compound  system  functional  remark  result
wurtzite-structure GaN containing 16.7 at.% magnesium and 16.7 at.% silicon relative to total cations  (0001) film, +2% biaxial strain, one Ga32Mg8Si8N48 SQS, single-domain  DFT (LDA)  not checked against measurements  piezoelectric stress constant e33 1.28 C/m2; piezoelectric stress constant e31 -0.31 C/m2; piezoelectric stress constant e15 -0.21 C/m2; piezoelectric stress constant e31,f of a clamped thin film -0.69 C/m2
the reaction AlH3Cl* → AlH2Cl* + H* on Al-terminated RuAl(100)  -  RPBE//rev-vdW-DF2  this method puts whole depositions too far uphill  ΔE_rxn (species adsorbed separately) 0.43 eV
reduced-density amorphous InGaZnO4 (ρ = 5.24 g cm⁻³)  Zn atom (bonded to 4 O; 3.88 Å from the defect) at interstitial H (charge -1; as a hydroxyl; nearest metals In at 2.5 Å, In at 2.7 Å, Zn at 2.8 Å, In at 2.8 Å and In at 3.1 Å)  DFT-r2SCAN  not checked against measurements; a learned potential made the glass; metals trap two of the electrons, and in HSE06 such forms are almost never as stable as charge +1; includes a lasting rearrangement of the glass; without the cell's charged background, about 0.2 eV higher per unit of positive charge; with the core hole its sign may differ  Zn 1s BE shift (initial state only) vs. mean Zn BE of the defect-free film 0.47 eV; defect-induced initial-state shift in the Zn 1s binding energy of the same atom -0.04 eV
gaseous AlHMeCl  name: chlorohydrido(methyl)aluminium  r2SCAN-D4//ωB97X-D3(BJ)  -  first adiabatic ionization energy 9.62 eV